Pb7MnGa16Te16Se16 (space group C2, monoclinic)
functional: HSEsol
volume per atom: 29 Å^3/atom

ordered Hg0.25Zn0.75Se (space group Pmn2_1, orthorhombic)
functional: r2SCAN meta-GGA
bulk modulus B0: 61 GPa

KCdB3O6 (space group C2/c)
functional: r2SCAN meta-GGA
net spin moment: 0.0 μB/atom

güggenite (Cu2MgO3)
functional: r²SCAN+rVV10
net spin moment: 0.0 μB/atom

CaAlO(BO3) (space group Ccc2, orthorhombic)
functional: HSE06 hybrid DFT
formation energy per atom: -3.0 eV per atom

Ag2CO3 (space group P21/m)
functional: HSE06 hybrid DFT
formation energy per atom: -0.8 eV per atom
experiment: formation enthalpy -506.14 kJ/mol (298 K)

HgCd2O3 (space group R-3m, rhombohedral), potassium at the mercury position
functional: r²SCAN, against HSE06's band edges
donor depth below Ec: 0.51 eV
energy of the defect's acceptor level (E_VBM = 0): 0.81 eV
energy separation between the deepest defect level and the nearest band edge: 0.51 eV

ordered In1.5Al0.5O3 (space group Ia-3, cubic)
functional: r2SCAN meta-GGA
mean surface energy of the equilibrium morphology: 1.012 J/m^2
dominant facet family's share of the equilibrium crystal shape (ECS) area: 96 %
flatness of the crystal's equilibrium form: 1
Wulff shape elongation: 1
sphericity of the Wulff shape: 0.86
energy of formation for a particle 5 nanometres in size: -2.041 eV per atom